DFT results

Compound	Space group	Functional	Net magnetic moment [μB/atom]
monoclinic Mg4 Mn5 O18 Te3	C2/c	r2SCAN+U	0.00
Cs4RbAg3F12	I4/mmm	r2SCAN meta-GGA	0.10
tetragonal Fe4 Pd1 Pt5	P4/mmm	r2SCAN meta-GGA	0.00
orthorhombic Mn1 Ni1 Rb2 Se4	Fddd	r2SCAN+rVV10	0.00
triclinic Cr4 Gd4 O11	P1	r2SCAN+U	0.00
tetragonal Cr1 Ir1 O6 Zn1	P42nm	r2SCAN meta-GGA	0.00
triclinic O24 P6 V1 W3	P1	r2SCAN+U	0.15
monoclinic Cd1 Cl8 Fe2 Rb1	C2/m	r2SCAN+U+rVV10	0.75
monoclinic Mg2 Na3 Te6 U1	C2/m	r2SCAN+rVV10	0.00
orthorhombic Br1 Cs1 Cu1 F2	Cmcm	r2SCAN meta-GGA	0.00
tongbaite (Cr3C2)	-	r2SCAN meta-GGA	0.00
rhombohedral Cl12 La7 Os1	R-3	r2SCAN+rVV10	0.00
monoclinic Ca1 F5 Ru1	C2/c	r2SCAN meta-GGA	0.00
HgNi2TeO6	R3	r2SCAN+U	0.00
UP2Se6	P42/m	r2SCAN+rVV10	0.22
tetragonal Ga1 La3 Zn2	P4/mmm	r2SCAN meta-GGA	0.07